Simulation summary

Calculations on the second transition state in the aqueous cleavage of the Zr-O bond of Zr(OH)3-OZr(OH)3 (a cluster model of ZrO2) by NH2OH (by its O) (3 further explicit waters, etchant at 1 mol/L, a path on which the metal first binds the new group; at this point: Zr-O breaks) with ωB97M-V/SMD//B3LYP-D4 yield a Wiberg bond order between the central Zr and the leaving O of 0.04, an IAO partial charge of the central Zr of 1.77 e and a q_IAO(leaving O) of -0.86 e. With ωB97M-V/SMD//B3LYP-D4, we obtain for the third transition state in the aqueous cleavage of the Zr-O bond of ZrF3-OSi(OH)3 (a cluster model of a silicate of Zr) by HCl (3 further explicit waters, etchant at 1 mol/L, its parts already together, a path on which the metal first binds the new group; at this point: Zr-O breaks) a Wiberg bond order between the central Zr and the leaving O of 0.14, an IAO partial charge of the central Zr of 1.77 e and a q_IAO(leaving O) of -0.87 e. Calculations on the TS3 structure on the Zr–O cleavage pathway of Zr(OH)3-OZr(OH)3 (a molecular model of ZrO2) reacting with H3PO4 in water (4 further explicit waters, etchant at 1 mol/L, a path on which the metal first binds the new group; at this point: Zr-O breaks) with ωB97M-V/SMD//B3LYP-D4 yield a Wiberg bond order between the central Zr and the leaving O of 0.06, an IAO partial charge of the central Zr of 1.80 e and a q_IAO(leaving O) of -0.71 e. With ωB97M-V/SMD//B3LYP-D4, we obtain for the third intermediate in the aqueous cleavage of the Zr-O bond of Zr(OH)F2-OZr(OH)3 (a cluster model of ZrO2) by H2O2 (keeping its O-O bond) (3 further explicit waters, etchant at 1 mol/L, a path on which the metal first binds the new group; at this point: with the bond whole and a new group other than water on the metal) a Wiberg bond order between the central Zr and the leaving O of 0.46, an IAO partial charge of the central Zr of 1.76 e and a q_IAO(leaving O) of -0.83 e.